niobium nitride (10-12) (P-6m2) on barium zirconate (100) (Pm-3m), lattice match 2 / r2SCAN+rVV10 / minimum atom–atom distance between film and substrate 2.09 Å / potential step due to the interface dipole 1.01 eV
Ti₂AlN(0001) (P6₃/mmc) on manganese sulfide (100) (Fm-3m) / r2SCAN+rVV10 / minimum atom–atom distance between film and substrate 2.47 Å / potential step due to the interface dipole 1.64 eV
silver(110) (Fm-3m) on calcium stannate (001) (Pnma), lattice match 2 / r2SCAN+rVV10 / minimum atom–atom distance between film and substrate 2.18 Å / potential step due to the interface dipole -0.309 eV
silica(10-11) (P3₂21) on copper indium diselenide (110) (I-42d), lattice match 3 / r2SCAN+rVV10 / minimum atom–atom distance between film and substrate 1.86 Å
terbium arsenide (100) (Fm-3m) on Na₂PtO₂(010) (Immm) / r2SCAN+rVV10 / minimum atom–atom distance between film and substrate 2.54 Å / potential step due to the interface dipole 1.37 eV
Pm(0001) (P6₃/mmc) on ruthenium diarsenide (001) (Pnnm) / r2SCAN+rVV10 / minimum atom–atom distance between film and substrate 2.76 Å / potential step due to the interface dipole -1.42 eV
P42/mnm MoO2(101) on R-3c InBO3(10-11), fit 2 / r2SCAN+rVV10 / minimum atom–atom distance between film and substrate 2.02 Å / potential step due to the interface dipole -0.292 eV
Pnma PtSi(101) on Pm-3m LaAlO3(110) / r2SCAN+rVV10 / minimum atom–atom distance between film and substrate 1.70 Å / potential step due to the interface dipole 1.37 eV
zirconium disilicide (001) (Cmcm) on hafnium silicate (110) (I4₁/amd) / r2SCAN+rVV10 / minimum atom–atom distance between film and substrate 1.82 Å / potential step due to the interface dipole 0.300 eV
P213 RhSi(110) on P63mc CdS(11-20) / r2SCAN+rVV10 / minimum atom–atom distance between film and substrate 2.15 Å / potential step due to the interface dipole 0.443 eV
carbon(110) (Fd-3m) on barium ditelluride (112) (I4/mcm) / r2SCAN+rVV10 / minimum atom–atom distance between film and substrate 2.27 Å
rhodium(100) (Fm-3m) on Ba₂PdF₆(100) (Cmce) / r2SCAN+rVV10 / minimum atom–atom distance between film and substrate 2.09 Å / potential step due to the interface dipole 0.394 eV
Fm-3m Al(111) on F-43m BAs(110) / r2SCAN+rVV10 / minimum atom–atom distance between film and substrate 2.24 Å / potential step due to the interface dipole -0.939 eV
iron(110) (Im-3m) on ruthenium monosilicide (110) (P2₁3) / r2SCAN+rVV10 / minimum atom–atom distance between film and substrate 2.18 Å / potential step due to the interface dipole -0.0178 eV
SmRh(111) (Pm-3m) on thorium diselenide (001) (Pnma) / r2SCAN+rVV10 / minimum atom–atom distance between film and substrate 2.53 Å / potential step due to the interface dipole -0.429 eV
nickel ditelluride (0001) (P-3m1) on barium titanate (100) (P4mm) / r2SCAN+rVV10 / minimum atom–atom distance between film and substrate 3.08 Å / potential step due to the interface dipole -0.178 eV